{"compound": "Cr6CdGe", "space_group": "Pm-3, cubic", "method": "PBEsol", "wavenumber of the lowest-lying optical phonon at the Brillouin zone centre (negative if imaginary) [1/cm]": 115.0}
{"compound": "CuInCl4", "space_group": "P2/m", "method": "GW (G0W0 from PBE)", "theoretical direct gap Eg,dir [eV]": 1.665}
{"compound": "TaVN2", "space_group": "P-6m2, hexagonal", "system": "biaxially strained by +2.4% in the (10-10) plane, cell otherwise fixed", "method": "SCAN", "remark": "doubtful", "mean density of states in a window of roughly ±0.2 eV centred on EF [states/eV per atom]": 0.063}
{"compound": "rock-salt LaN", "space_group": "Fm-3m", "method": "LDA", "ΔHf [eV per atom]": -1.57, "lab value": "formation enthalpy -72 kcal/mol (NaCl type)"}
{"compound": "Sn2GeSeTe2", "space_group": "P-3m1, trigonal", "method": "PBE", "remark": "doubtful", "elastic stiffness c44 [GPa]": 46.91, "ν (Hill average)": 0.211, "longitudinal acoustic velocity (polycrystalline average) [km/s]": 3.828, "aggregate shear-wave velocity VS [km/s]": 2.316, "Debye temperature from elastic constants [K]": 246.3}
{"compound": "barium hydride iodide", "space_group": "P4/nmm, tetragonal", "system": "+3.38% shear, axes [100] and [001]", "method": "LDA (VWN)", "theoretical energy gap [eV]": 2.23}
{"compound": "FePtNi2", "space_group": "Pmm2, orthorhombic", "method": "PBEsol", "net magnetic moment μ [μB per atom]": 1.19}
{"compound": "PdCo2Si6", "space_group": "P-3m1, trigonal", "system": "(10-10) biaxial strain, ε = -1.5%", "method": "LDA", "cell volume per atom [Å3/atom]": 13.2}
{"compound": "WZrSeTe3", "space_group": "P3m1, trigonal", "method": "PBE", "mean density of states in a window of roughly ±0.2 eV centred on EF [states/eV per atom]": 0.329}
{"compound": "cadmium gallate", "space_group": "R3m, rhombohedral", "method": "PBEsol", "cell volume per atom [Å3/atom]": 11.9}
{"compound": "HfZr4O10", "space_group": "I4/mmm, tetragonal", "method": "PBE", "remark": "doubtful: it includes the strain energy of another functional's geometry", "ΔHf [eV per atom]": -3.41}
{"compound": "HfTa2C3", "space_group": "C2/m, monoclinic", "method": "PBE", "ΔHf [eV per atom]": -0.80}